DFT results

* bare Rh(111) surface, surface Rh atom (bonded to 9 Rh, and to Cl of the adsorbate; 0.1 Å above the adsorbate-free surface's top heavy atom; one of 5 alike) beside reacted BCl3 (split into BCl2 (on Rh) and Cl (on Rh)), 1.01 nm⁻² coverage: RPBE ΔSCF on r2SCAN+rVV10 geometries (remark: its lab check passed, but had no case like this; other products may be lower) core-level Rh 3d5/2 binding energy (from the Fermi level, calibrated to one measured line) 306.87 eV, core-level Rh 3d5/2 binding-energy shift (relative to the substrate's own line) -0.35 eV